Computed values

Crystal; Symmetry; Case; Theory; Remark; Ionization energy [eV]; observed
In2NAs; P3m1; (11-20) surface, 5.9 Å film; GGA-PBE; -; 4.95; -
MgCdS2 (magnesium cadmium sulfide); P3m1; (11-20) facet, 4.1 Å slab; DFT-LDA; -; 6.58; -
ferroelectric LiTaO3(11-20) surface; -; 5.1 Å slab; GGA-PBEsol; -; 6.36; -
α-SnS(010) surface; Pnma; 4.0 Å slab; GGA-PBEsol; -; 5.18; SnS (Pnma): ionisation energy 4.71 eV (single crystal, 300 K, XPS)
MoSSe; Cm; two-dimensional crystal, 2-layer stack; PBE+D3(BJ); doubtful; 5.20; -
WSSe; R3m; two-dimensional crystal, 2-layer stack; GGA-PBEsol; doubtful; 5.67; -
BiSbTe3; -; two-dimensional crystal; HSE; -; 5.32; -
Cd6Te5Se(10-10) surface; P31m; 13.9 Å slab; SCAN; -; 5.64; -
C(110) surface; Fd-3m; d_slab = 5.0 Å, hydrogen termination; HSE06@PBE; -; 4.07; -
chlorargyrite (AgCl); -; (001) facet, 5.4 Å slab; DFT-LDA; -; 6.09; AgCl (Fm-3m): ionisation energy 6 eV (photoemission threshold)
4H-SnS2; -; two-dimensional crystal, 2-layer stack; HSE06@PBE; -; 7.27; SnS2 (P-3m1): ionisation energy 6.54 eV
Sc4AlN5 (scandium aluminum nitride); Immm; (010) facet, 4.4 Å slab; r²SCAN; -; 3.65; -
GeC; P-6m2; two-dimensional crystal, 3-layer stack; rev-vdW-DF2; -; 5.10; -
In5P3As2(11-20) surface; R3m; 6.3 Å slab; PBEsol+D3(BJ); -; 5.06; -
Zn3S2Se(010) surface; Imm2; 11.6 Å slab; GGA-PBEsol; -; 5.77; -
CrTaO4; Pmn21; (100) surface, 9.1 Å film; HSE; -; 6.65; -